Compound  Theory  Ti-Cl distance in the transition state (breaking bond) [Å]  Cl-Al distance in the transition state (forming bond) [Å]  Magnitude of the transition state's imaginary frequency (rigid slab) [cm-1]  Zero-point correction to the forward barrier [eV]
reaction Ti(N(CH3)2)2Cl2* + Al(N(CH3)2)2* → Al(N(CH3)2)2Cl* + Ti(N(CH3)2)2Cl* on Al-terminated Al3Ti(110)  rev-vdW-DF2  2.84  2.87  83  -0.03